Simulation summary

compound & symmetry & method & E_form [eV per atom] \\
\hline
LaPaO4 & R-3m, No. 166 & r²SCAN & -4.0 \\